First-principles data

According to PBEsol on HSE06 geometries, the (N_O + H_i) complex in B1 magnesium oxide (charge -1, spin 1/2, about Cs symmetry, nucleus: Mg with 1 H at 1.88 Å and 6 O at 2.08 to 2.19 Å, 1.88 Å from the atom with the most spin, mean of 2 alike) (remark: this charge is never the stable one) has a quadrupole coupling eQVzz/h of ²⁵Mg of -1.69 MHz and a net spin on the atom (in its Voronoi cell) of 0.002 electrons.
At the DD-PBE0 on HSE06 geometries level, Mg on Si's site next to O on C's site in 4H-SiC (P63mc) (4H polytype, charge +1, spin 1/2, on the hexagonal site of C and the quasi-cubic site of Si, about C1 symmetry, nucleus: Mg with 3 C at 2.05 to 2.16 Å and 1 O at 2.09 Å, part of the defect, 2.16 Å from the atom with the most spin) shows a quadrupole coupling eQVzz/h of ²⁵Mg of -16.5 MHz and a net spin on the atom (in its Voronoi cell) of 0.051 electrons.
At the PBEsol on HSE06 geometries level, the (Cl_O + Mg_Al) complex in alpha-alumina (R-3c, No. 167) (charge +1, spin 1/2, about C1 symmetry, nucleus: Mg with 4 O at 1.86 to 2.22 Å and 1 Cl at 2.32 Å, part of the defect, 2.62 Å from the atom with the most spin) (remark: this charge is never the stable one) shows a quadrupole coupling eQVzz/h of ²⁵Mg of 16.1 MHz and a net spin on the atom (in its Voronoi cell) of 0.002 electrons.